Computed values

orthorhombic RbTlCl₂F₂ [Cmcm, No. 63]; HSEsol; magnetic moment per atom 0.00 μB/atom
orthorhombic LiBeVO₄ (lithium beryllium vanadium oxide) [I2₁2₁2₁, No. 24]; DFT (r2SCAN); magnetic moment per atom 0.00 μB/atom